{"formula": "tetragonal Zr₄NiP", "sg": "P4/mcc", "case": "(101) facet, 4.1 Å film", "xc": "DFT-r2SCAN", "average nearest-neighbor distance [angstrom]": 2.606, "film thickness measured between the outermost atomic centers [angstrom]": 2.622, "minimum nearest-neighbour distance [angstrom]": 2.403}
{"formula": "orthorhombic Bi₂Se₂Te", "sg": "Immm", "case": "(100) facet, 12.7 Å film", "xc": "DFT-r2SCAN", "average nearest-neighbor distance [angstrom]": 2.728, "film thickness measured between the outermost atomic centers [angstrom]": 11.50, "minimum nearest-neighbour distance [angstrom]": 2.639}
{"formula": "rhombohedral V₂Pd₂C", "sg": "R-3m", "case": "(10-11) facet, 4.9 Å film", "xc": "DFT-r2SCAN", "average nearest-neighbor distance [angstrom]": 2.212, "film thickness measured between the outermost atomic centers [angstrom]": 3.634, "minimum nearest-neighbour distance [angstrom]": 1.940}
{"formula": "tetragonal HfTiCu", "sg": "I4mm", "case": "(110) facet, 4.3 Å film", "xc": "DFT-r2SCAN", "average nearest-neighbor distance [angstrom]": 2.491, "film thickness measured between the outermost atomic centers [angstrom]": 2.130, "minimum nearest-neighbour distance [angstrom]": 2.443}
{"formula": "tetragonal TbRh₂B₂C", "sg": "I4/mmm", "case": "(100) facet, 5.6 Å film", "xc": "DFT-PBEsol", "average nearest-neighbor distance [angstrom]": 1.873, "film thickness measured between the outermost atomic centers [angstrom]": 3.751, "minimum nearest-neighbour distance [angstrom]": 1.458}
{"formula": "orthorhombic Ti₃W", "sg": "Cmcm", "case": "(001) facet, 6.6 Å film", "xc": "DFT-r2SCAN", "average nearest-neighbor distance [angstrom]": 2.628, "film thickness measured between the outermost atomic centers [angstrom]": 4.309, "minimum nearest-neighbour distance [angstrom]": 2.575}
{"formula": "LuAgSn", "case": "(10-10) film, about 8 Å thick, with Li for the outermost Ag", "xc": "DFT-PBEsol", "average nearest-neighbor distance [angstrom]": 2.862, "thickness between the outermost atoms [angstrom]": 7.442, "first-neighbor distance from a substitutional site to the film's host atoms [angstrom]": 2.851}
{"formula": "trigonal Y₃As₂Bi", "sg": "P-3m1", "case": "(10-10) facet, 14.3 Å film", "xc": "DFT-r2SCAN", "average nearest-neighbor distance [angstrom]": 2.837, "film thickness measured between the outermost atomic centers [angstrom]": 13.02, "minimum nearest-neighbour distance [angstrom]": 2.703}
{"formula": "tetragonal MnFeAl", "sg": "I4mm", "case": "(110) facet, 9.4 Å film", "xc": "DFT-PBEsol", "remark": "doubtful", "average nearest-neighbor distance [angstrom]": 2.334, "film thickness measured between the outermost atomic centers [angstrom]": 8.016, "minimum nearest-neighbour distance [angstrom]": 2.186}
{"formula": "Ag6TeO6", "sg": "R-3", "case": "(11-20) surface, 10.3 Å film", "xc": "DFT-PBEsol", "average nearest-neighbor distance [angstrom]": 2.038, "film thickness measured between the outermost atomic centers [angstrom]": 9.018, "minimum nearest-neighbour distance [angstrom]": 1.921}
{"formula": "MnNi₄Ge", "case": "(100) slab, about 11 Å thick (on the ordered crystal's own axes), with Fe for the outermost Ni", "xc": "DFT-PBEsol", "average nearest-neighbor distance [angstrom]": 2.439, "thickness between the outermost atoms [angstrom]": 9.982, "first-neighbor distance from a substitutional site to the film's host atoms [angstrom]": 2.413}
{"formula": "Zr₃O", "case": "(11-20) slab, about 11 Å thick, with Sn for the outermost Zr", "xc": "DFT-PBEsol", "average nearest-neighbor distance [angstrom]": 2.242, "thickness between the outermost atoms [angstrom]": 10.27, "first-neighbor distance from a substitutional site to the film's host atoms [angstrom]": 2.392}
{"formula": "trigonal Pd₂NiTe₆", "sg": "P-31m", "case": "(10-10) facet, 17.9 Å film", "xc": "DFT-r2SCAN", "average nearest-neighbor distance [angstrom]": 2.600, "film thickness measured between the outermost atomic centers [angstrom]": 15.98, "minimum nearest-neighbour distance [angstrom]": 2.552}
{"formula": "tetragonal Sr₂PdAg", "sg": "P4/mmm", "case": "(110) facet, 7.9 Å film", "xc": "DFT-r2SCAN", "average nearest-neighbor distance [angstrom]": 3.176, "film thickness measured between the outermost atomic centers [angstrom]": 5.459, "minimum nearest-neighbour distance [angstrom]": 3.030}
{"formula": "Rb2NaMnF6", "case": "(100) film, about 12 Å thick, with Br for the outermost F", "xc": "DFT-PBEsol", "average nearest-neighbor distance [angstrom]": 2.222, "thickness between the outermost atoms [angstrom]": 12.93, "first-neighbor distance from a substitutional site to the film's host atoms [angstrom]": 2.432}
{"formula": "orthorhombic Pd₇SnP₂", "sg": "Fmmm", "case": "(110) facet, 7.9 Å film", "xc": "DFT-r2SCAN", "average nearest-neighbor distance [angstrom]": 2.440, "film thickness measured between the outermost atomic centers [angstrom]": 5.942, "minimum nearest-neighbour distance [angstrom]": 2.343}
{"formula": "trigonal Ag₃ZnAl₆", "sg": "P-3m1", "case": "(10-10) facet, 5.1 Å film", "xc": "DFT-PBEsol", "average nearest-neighbor distance [angstrom]": 2.582, "film thickness measured between the outermost atomic centers [angstrom]": 4.585, "minimum nearest-neighbour distance [angstrom]": 2.553}
{"formula": "rhombohedral La₂GeI₂", "sg": "R-3m", "case": "freestanding sheet, 3 layers", "xc": "HSE06+D3", "average nearest-neighbor distance [angstrom]": 3.165, "thickness between the outermost atoms [angstrom]": 29.45, "average spacing between neighboring layers [angstrom]": 11.01}
{"formula": "orthorhombic NbCo₃", "sg": "Pmmn", "case": "(001) facet, 9.0 Å film", "xc": "DFT-PBEsol", "average nearest-neighbor distance [angstrom]": 2.433, "film thickness measured between the outermost atomic centers [angstrom]": 7.349, "minimum nearest-neighbour distance [angstrom]": 2.375}
{"formula": "trigonal Pd₂NiSb₆", "sg": "P-31m", "case": "(10-10) facet, 11.4 Å film", "xc": "DFT-r2SCAN", "average nearest-neighbor distance [angstrom]": 2.594, "film thickness measured between the outermost atomic centers [angstrom]": 9.360, "minimum nearest-neighbour distance [angstrom]": 2.564}
{"formula": "monoclinic HfSeTe", "sg": "C2/m", "case": "freestanding sheet, 1 layer", "xc": "r²SCAN+D3(BJ)", "average nearest-neighbor distance [angstrom]": 2.736, "thickness between the outermost atoms [angstrom]": 3.577, "unit-cell parameter a [angstrom]": 3.883, "lattice parameter b [angstrom]": 6.698}
{"formula": "monoclinic Sc₃In₂Te₆", "sg": "C2/m", "case": "(110) facet, 11.9 Å film", "xc": "DFT-r2SCAN", "average nearest-neighbor distance [angstrom]": 2.880, "film thickness measured between the outermost atomic centers [angstrom]": 11.25, "minimum nearest-neighbour distance [angstrom]": 2.776}
{"formula": "rhombohedral KScSeTe", "sg": "R3m", "case": "(11-20) facet, 8.2 Å film", "xc": "DFT-HSE06", "average nearest-neighbor distance [angstrom]": 2.821, "film thickness measured between the outermost atomic centers [angstrom]": 6.941, "minimum nearest-neighbour distance [angstrom]": 2.570}
{"formula": "tetragonal Ca₂MgCu₄", "sg": "I4/mcm", "case": "(101) facet, 9.0 Å film", "xc": "DFT-r2SCAN", "average nearest-neighbor distance [angstrom]": 2.550, "film thickness measured between the outermost atomic centers [angstrom]": 8.376, "minimum nearest-neighbour distance [angstrom]": 2.317}